Formula; System; Functional; Remark; Result
noncentrosymmetric orthorhombic Pca2₁ polymorph of HfO2; (001) film, biaxial strain ε = +1%, uniform switching, spacer layer becoming polar and polar layer becoming spacer; r²SCAN+rVV10; "not checked against measurements; the band's highest image may be no saddle"; polarization reversal barrier 88.6 meV per formula unit
(101)-oriented α-cristobalite SiO2 capped with 4.9 NH2 per nm² of surface; full inhibitor layer of butanethiol (bound by BuSH + NH2* → C4H9S* + NH3), 1.63 nm² periodic slab, molecular surface concentration 4.9 nm⁻²; rev-vdW-DF2//r²SCAN+rVV10; "r2SCAN+rVV10 missed its lab check on layers' densities and losses; the slab has a lower form; this layer may not form"; "mean reaction energy per molecule -0.22 eV; reaction energy for refilling the vacancy left by the most weakly bound molecule -0.29 eV"
antipolar orthorhombic (Pbca) Hf0.5Zr0.5O2 doped with 6.25 cat.% Ti; coherent with the (001) plane of the polar phase at +2% biaxial strain, in its own most stable orientation, one SQS supercell (Hf15Zr15Ti2O64); DFT-LDA; not checked against measurements; "min(apc, bpc, cpc) 4.867 Å; pseudocubic lattice parameter bpc, with apc ≤ bpc ≤ cpc 5.076 Å; longest cell edge in the pseudocubic setting 5.289 Å"
C2H4 adlayer on the Ir(111) surface; lateral cell area: 1.03 nm²; RPBE//rev-vdW-DF2; a forced packing, past saturation; mean energy of adsorption per adsorbed species at 7.8 nm⁻² (more negative = stronger binding, zero = unbound) 0.50 eV